Simulation summary

Formula	System	Method	Remark	Result
gas-phase reaction Ni(dmap)2 + NH3 → Ni(NH2)(dmap) + Hdmap	dmap: 1-dimethylamino-2-propoxo	transition-state theory on r²SCAN-D4//ωB97M-V	not checked against measurements; the saddle lies below the separated products; a ground state's spin is unsure; the products need a change of spin; the barrier from the reactants' complex may be much higher	log10(k_obs/s⁻¹) under pseudo-first-order conditions, 100 Pa co-reactant, 200 °C -5.4; log10(k_obs/s⁻¹) under pseudo-first-order conditions, 100 Pa co-reactant, 300 °C -4.0; log10(k_obs/s⁻¹) under pseudo-first-order conditions, 100 Pa co-reactant, 400 °C -3.0
gas-phase reaction MoF4 + H2 → MoHF3 + HF	-	transition-state theory on ωB97M(2)//PBE0-D3(BJ)	not checked against measurements; oxidative addition wasn't searched	log10(k_obs/s⁻¹) under pseudo-first-order conditions, 100 Pa co-reactant, 200 °C -9.6; log10(k_obs/s⁻¹) under pseudo-first-order conditions, 100 Pa co-reactant, 300 °C -7.1; log10(k_obs/s⁻¹) under pseudo-first-order conditions, 100 Pa co-reactant, 400 °C -5.4
gas-phase reaction Ta(NEt2)5 + HF → TaF(NEt2)4 + HNEt2	-	transition-state theory on ωB97M(2)//PBE0-D3(BJ)	not checked against measurements; the barrier from the reactants' complex may be much higher	log10(k_obs/s⁻¹) under pseudo-first-order conditions, 100 Pa co-reactant, 200 °C 1.8; log10(k_obs/s⁻¹) under pseudo-first-order conditions, 100 Pa co-reactant, 300 °C 1.9; log10(k_obs/s⁻¹) under pseudo-first-order conditions, 100 Pa co-reactant, 400 °C 1.9
gas-phase reaction Rh(tfac)3 + H2 → RhH(tfac)2 + Htfac	tfac: trifluoroacetylacetonato	transition-state theory on PBE0-D3(BJ)	not checked against measurements; oxidative addition wasn't searched	log10(k_obs/s⁻¹) under pseudo-first-order conditions, 100 Pa co-reactant, 200 °C -12.3; log10(k_obs/s⁻¹) under pseudo-first-order conditions, 100 Pa co-reactant, 300 °C -9.3; log10(k_obs/s⁻¹) under pseudo-first-order conditions, 100 Pa co-reactant, 400 °C -7.2
gas-phase reaction IrCl(PF3)2 + NH3 → Ir(NH2)(PF3)2 + HCl	-	transition-state theory on ωB97M(2)//PBE0-D3(BJ)	not checked against measurements; the saddle lies below the separated products; the barrier from the reactants' complex may be much higher	log10(k_obs/s⁻¹) under pseudo-first-order conditions, 100 Pa co-reactant, 200 °C -3.6; log10(k_obs/s⁻¹) under pseudo-first-order conditions, 100 Pa co-reactant, 300 °C -2.5; log10(k_obs/s⁻¹) under pseudo-first-order conditions, 100 Pa co-reactant, 400 °C -1.7
gas-phase reaction NbCl5 + H2 → NbHCl4 + HCl	-	transition-state theory on ωB97M(2)//PBE0-D3(BJ)	not checked against measurements	log10(k_obs/s⁻¹) under pseudo-first-order conditions, 100 Pa co-reactant, 200 °C -8.2; log10(k_obs/s⁻¹) under pseudo-first-order conditions, 100 Pa co-reactant, 300 °C -6.1; log10(k_obs/s⁻¹) under pseudo-first-order conditions, 100 Pa co-reactant, 400 °C -4.5
gas-phase reaction SnMe(NMe2)3 + HF → SnF(NMe2)3 + CH4	-	transition-state theory on ωB97M(2)//PBE0-D3(BJ)	not checked against measurements; the barrier from the reactants' complex may be much higher	log10(k_obs/s⁻¹) under pseudo-first-order conditions, 100 Pa co-reactant, 200 °C -8.0; log10(k_obs/s⁻¹) under pseudo-first-order conditions, 100 Pa co-reactant, 300 °C -6.2; log10(k_obs/s⁻¹) under pseudo-first-order conditions, 100 Pa co-reactant, 400 °C -4.9
gas-phase reaction TiCp(NMe2)3 + SiH4 → TiCpH(NMe2)2 + SiH3(NMe2)	-	transition-state theory on CCSD(T)//PBE0-D3(BJ)	not checked against measurements; a lower saddle may have been missed	log10(k_obs/s⁻¹) under pseudo-first-order conditions, 100 Pa co-reactant, 200 °C -8.5; log10(k_obs/s⁻¹) under pseudo-first-order conditions, 100 Pa co-reactant, 300 °C -6.8; log10(k_obs/s⁻¹) under pseudo-first-order conditions, 100 Pa co-reactant, 400 °C -5.6
gas-phase reaction Sc(NMe2)3 + NH3 → Sc(NH2)(NMe2)2 + HNMe2	-	transition-state theory on PBE0-D3(BJ)	not checked against measurements; the saddle lies below the separated products; the reactants first form a complex; the barrier from the reactants' complex may be much higher; at the collision or kT/h limit	log10(k_obs/s⁻¹) under pseudo-first-order conditions, 100 Pa co-reactant, 400 °C 6.9
gas-phase reaction MoO2Cl2 + H2O → MoO2Cl(OH) + HCl	-	transition-state theory on ωB97M-V//PBE0-D3(BJ)	not checked against measurements; the barrier from the reactants' complex may be much higher	log10(k_obs/s⁻¹) under pseudo-first-order conditions, 100 Pa co-reactant, 200 °C -2.8; log10(k_obs/s⁻¹) under pseudo-first-order conditions, 100 Pa co-reactant, 300 °C -1.8; log10(k_obs/s⁻¹) under pseudo-first-order conditions, 100 Pa co-reactant, 400 °C -1.1
the gas-phase reaction InMe2(dmp) + NH3 → InMe(NH2)(dmp) + CH4	dmp: 3-dimethylaminopropyl	transition-state theory on CCSD(T)//PBE0-D3(BJ)	not checked against measurements; the barrier from the reactants' complex may be much higher	log10(k_obs/s⁻¹) under pseudo-first-order conditions, 100 Pa co-reactant, 200 °C -9.3; log10(k_obs/s⁻¹) under pseudo-first-order conditions, 100 Pa co-reactant, 300 °C -7.2; log10(k_obs/s⁻¹) under pseudo-first-order conditions, 100 Pa co-reactant, 400 °C -5.8
gas-phase reaction ZrCp2Me2 + NH3 → ZrCpMe2(NH2) + CpH	-	transition-state theory on PBE0-D3(BJ)	not checked against measurements; the barrier from the reactants' complex may be much higher	log10(k_obs/s⁻¹) under pseudo-first-order conditions, 100 Pa co-reactant, 200 °C -12.9; log10(k_obs/s⁻¹) under pseudo-first-order conditions, 100 Pa co-reactant, 300 °C -10.2; log10(k_obs/s⁻¹) under pseudo-first-order conditions, 100 Pa co-reactant, 400 °C -8.2
gas-phase reaction SiMeCl3 + HF → SiFCl3 + CH4	-	transition-state theory on PBE0-D3(BJ)	not checked against measurements; the barrier from the reactants' complex may be much higher	log10(k_obs/s⁻¹) under pseudo-first-order conditions, 100 Pa co-reactant, 200 °C -15.5; log10(k_obs/s⁻¹) under pseudo-first-order conditions, 100 Pa co-reactant, 300 °C -12.3; log10(k_obs/s⁻¹) under pseudo-first-order conditions, 100 Pa co-reactant, 400 °C -10.1
gas-phase reaction BiF3 + NH3 → BiF2(NH2) + HF	-	transition-state theory on PBE0-D3(BJ)	not checked against measurements; the saddle lies below the separated products; the barrier from the reactants' complex may be much higher	log10(k_obs/s⁻¹) under pseudo-first-order conditions, 100 Pa co-reactant, 200 °C 1.7; log10(k_obs/s⁻¹) under pseudo-first-order conditions, 100 Pa co-reactant, 300 °C 2.7; log10(k_obs/s⁻¹) under pseudo-first-order conditions, 100 Pa co-reactant, 400 °C 3.0
the gas-phase reaction Ni(EtCp)2 + HF → Ni(EtCp)F + EtCpH	-	transition-state theory on r²SCAN-D4//PBE0-D3(BJ)	not checked against measurements; the saddle lies below the separated products; the barrier from the reactants' complex may be much higher	log10(k_obs/s⁻¹) under pseudo-first-order conditions, 100 Pa co-reactant, 200 °C -1.5; log10(k_obs/s⁻¹) under pseudo-first-order conditions, 100 Pa co-reactant, 300 °C -0.8; log10(k_obs/s⁻¹) under pseudo-first-order conditions, 100 Pa co-reactant, 400 °C -0.3
gas-phase reaction Mo(NEtMe)6 + NH3 → Mo(NH2)(NEtMe)5 + HNEtMe	-	transition-state theory on r²SCAN-D4//PBE0-D3(BJ)	not checked against measurements; the barrier from the reactants' complex may be much higher	log10(k_obs/s⁻¹) under pseudo-first-order conditions, 100 Pa co-reactant, 200 °C -27.2; log10(k_obs/s⁻¹) under pseudo-first-order conditions, 100 Pa co-reactant, 300 °C -22.3; log10(k_obs/s⁻¹) under pseudo-first-order conditions, 100 Pa co-reactant, 400 °C -18.8